DFT results

According to HSE06 hybrid DFT, a calcium-for-palladium substitution in delafossite PdCoO₂ (space group R-3m) (1 in 7) has a DOS near E_F (about ±0.4 eV) of 0.102 states/eV per atom. At the DFT (PBEsol) level, a neutral platinum-on-antimony antisite defect (next to 2 Ni, 1 Pt and 1 Sb) in PtNiSb₄ (space group P2/m) (24-atom cell) shows a DOS near E_F (about ±0.4 eV) of 0.391 states/eV per atom. According to optB88-vdW, La₂PdZn (space group P2₁/m) has a DOS near E_F (about ±0.4 eV) of 0.965 states/eV per atom. At the DFT-LDA level, YGa₅Al (space group P4/mmm) shows a DOS near E_F (about ±0.4 eV) of 0.384 states/eV per atom. At the HSEsol level, a neutral Sc vacancy (site 1 of 2) in Sc3SiSe2 (space group C2/c) (36-atom cell) shows a DOS near E_F (about ±0.4 eV) of 0.184 states/eV per atom. At the r2SCAN+SOC level, ordered Ba₀.₅Ca₀.₅ (space group R-3m) shows a DOS near E_F (about ±0.4 eV) of 1.400 states/eV per atom. According to SOGGA, a silicon-for-carbon substitution in LaRu₂Zn₂C (space group P4/mmm) (1 in 4) has a DOS near E_F (about ±0.4 eV) of 0.476 states/eV per atom. At the HSE06 hybrid DFT level, Rh₃Bi₂S₂ (space group I2₁3) shows a DOS near E_F (about ±0.4 eV) of 0.387 states/eV per atom.